Compound  Case  Theory  In-O Wiberg bond order (bond to the leaving group)  Central In atomic charge (IAO) [e]  q$_{IAO}$(leaving O) [e]
third transition state in the aqueous cleavage of the In-O bond of In(OH)2(H2O)-OZn(OH)(H2O)2 (a cluster model of an oxide of In, Ga, Zn or Sn, such as IGZO or ITO) by F⁻  3 further explicit waters, etchant at 1 mol/L, a path on which the metal first binds the new group; at this point: In-O breaks  ωB97M-V/SMD//B3LYP-D4  0.06  1.54  -0.85